| Compound | Case | Theory | Remark | ²⁹Si principal hyperfine coupling constant (smallest in magnitude) [MHz] | Median-magnitude eigenvalue of A(²⁹Si) [MHz] | ²⁹Si HF tensor principal value Aii (largest in magnitude) [MHz] |
|---|---|---|---|---|---|---|
| Si (silicon) | C_i–Pt_Si center, charge -1, spin 1/2, about Cs symmetry, nucleus: Si with 4 Si at 2.30 to 2.36 Å, 3.36 Å from the atom with the most spin, mean of 2 alike | HSE06 | the isotropic part lacks core polarization | -21.6 | -22.1 | -32.3 |